First-principles data

Compound  Space group  Theory  Nearest neighbours (Cr–Te) [Å]  Nearest neighbours (Ti–Te) [Å]
rhombohedral CrTi3Te8  R-3m, no. 166  r2SCAN+rVV10  2.73  2.76